First-principles data

Task: estimate the r²SCAN result for an O atom (bonded to 2 In and 2 Ga; 2.42 Å from the defect) at an O vacancy holding one H (charge -1; as H on metal; the missing O was bonded to 1 In and 2 Ga; nearest metals Ga at 1.5 Å, In at 1.6 Å, Ga at 2.3 Å, Ga at 3.3 Å and In at 3.4 Å) in a-In-Ga-O (cation ratio In:Ga = 1:2) (remark: not checked against measurements; a learned potential made the glass; metals trap two of the electrons, and in HSE06 such forms are almost never as stable as charge +1; without the cell's charged background, about 0.2 eV higher per unit of positive charge; with the core hole its sign may differ).
Answer: initial-state O 1s core-level binding energy shift relative to the O average in the defect-free film -0.09 eV and ΔE_B(O 1s, initial state) with respect to the same site in the defect-free cell -0.48 eV

Task: estimate the r²SCAN result for an O atom (neighbours Ga at 1.85 Å (which has 3 O), Zn at 1.87 Å (4 O), In at 2.05 Å (5 O); 3.52 Å from the defect) at an O vacancy holding one H (charge -1; as H on metal; the missing O was bonded to 1 In, 2 Ga and 1 Zn; nearest metals Zn at 1.9 Å, Ga at 1.9 Å, In at 2.5 Å, Ga at 2.9 Å and Ga at 3.1 Å) in amorphous InGaZnO4 (a-InGaZnO4) (remark: not checked against measurements; a learned potential made the glass; it may ionize in a larger cell; metals trap two of the electrons, and in HSE06 such forms are almost never as stable as charge +1; includes a lasting rearrangement of the glass; without the cell's charged background, about 0.2 eV higher per unit of positive charge; with the core hole its sign may differ).
Answer: initial-state O 1s core-level binding energy shift relative to the O average in the defect-free film -0.60 eV and ΔE_B(O 1s, initial state) with respect to the same site in the defect-free cell -0.43 eV

Task: estimate the r²SCAN result for an O atom (bonded to 2 Ga and 1 Zn; 2.85 Å from the defect) at an O vacancy (charge 0; the missing O was bonded to 1 Ga and 2 Zn; nearest metals Ga at 1.4 Å, Zn at 1.5 Å, Zn at 1.8 Å, Ga at 3.3 Å and Ga at 3.4 Å) in a-Ga-Zn-O (cation ratio Ga:Zn = 1:1) (remark: not checked against measurements; a learned potential made the glass; with the core hole its sign may differ).
Answer: initial-state O 1s core-level binding energy shift relative to the O average in the defect-free film -0.18 eV and ΔE_B(O 1s, initial state) with respect to the same site in the defect-free cell 0.11 eV

Q: What does r²SCAN give for an O atom (bonded to 3 Ga; 3.17 Å from the defect) at an O vacancy (charge +2; the missing O was bonded to 2 Ga and 1 Zn; nearest metals Ga at 2.0 Å, Ga at 2.4 Å, Zn at 2.9 Å, Ga at 3.0 Å and Zn at 3.7 Å) in a-Ga-Zn-O (cation ratio Ga:Zn = 2:1) (remark: not checked against measurements; a learned potential made the glass; includes a lasting rearrangement of the glass; without the cell's charged background, about 0.2 eV higher per unit of positive charge; with the core hole its sign may differ)?
A: The initial-state O 1s core-level binding energy shift relative to the O average in the defect-free film is 0.37 eV and the ΔE_B(O 1s, initial state) with respect to the same site in the defect-free cell is -0.17 eV.

Q: What does r²SCAN give for an O atom (neighbours Ga at 1.80 Å (which has 4 O), Zn at 1.94 Å (4 O), Zn at 1.99 Å (4 O)) in amorphous 1:3:6 indium-gallium-zinc oxide (melt-quench model no. 7, without defects) (remark: not checked against measurements; a learned potential made the glass)?
A: The initial-state O 1s core-level binding energy shift relative to the O average in the defect-free film is -0.44 eV.

Task: estimate the r²SCAN result for an O atom (neighbours Ga at 1.80 Å (which has 4 O), Ga at 1.83 Å (4 O); 2.56 Å from the defect) at interstitial H (charge -1; as H on metal; nearest metals Ga at 1.7 Å, Zn at 1.9 Å, Ga at 2.5 Å, Ga at 2.6 Å and Ga at 3.2 Å) in amorphous In-Ga-Zn oxide (In:Ga:Zn = 1:4:1) (remark: not checked against measurements; a learned potential made the glass; usually not the lowest form at this charge; without the cell's charged background, about 0.2 eV higher per unit of positive charge; with the core hole its sign may differ).
Answer: initial-state O 1s core-level binding energy shift relative to the O average in the defect-free film -0.66 eV and ΔE_B(O 1s, initial state) with respect to the same site in the defect-free cell -0.54 eV

Q: What does r²SCAN give for an O atom (bonded to 2 In and 2 Zn; to 3 In and 1 Zn without the defect; 2.52 Å from the defect) at interstitial H (charge +1; as a hydroxyl; nearest metals Zn at 2.3 Å, Zn at 2.4 Å, In at 2.5 Å, Zn at 2.5 Å and Zn at 2.6 Å) in a-In-Zn-O (cation ratio In:Zn = 1:2) (remark: not checked against measurements; a learned potential made the glass; without the cell's charged background, about 0.2 eV higher per unit of positive charge; with the core hole its sign may differ)?
A: The initial-state O 1s core-level binding energy shift relative to the O average in the defect-free film is -0.61 eV and the ΔE_B(O 1s, initial state) with respect to the same site in the defect-free cell is -0.10 eV.

Task: estimate the r²SCAN result for an O atom (bonded to 3 In; 3.92 Å from the defect) at an O vacancy holding one H (charge -1; as H on metal; the missing O was bonded to 2 In and 1 Ga; nearest metals Ga at 1.5 Å, In at 2.0 Å, In at 2.6 Å, In at 3.2 Å and Ga at 3.2 Å) in a-In-Ga-O (cation ratio In:Ga = 2:1) (remark: not checked against measurements; a learned potential made the glass; it may ionize in a larger cell; metals trap two of the electrons, and in HSE06 such forms are almost never as stable as charge +1; without the cell's charged background, about 0.2 eV higher per unit of positive charge; with the core hole its sign may differ).
Answer: initial-state O 1s core-level binding energy shift relative to the O average in the defect-free film -0.60 eV and ΔE_B(O 1s, initial state) with respect to the same site in the defect-free cell 0.10 eV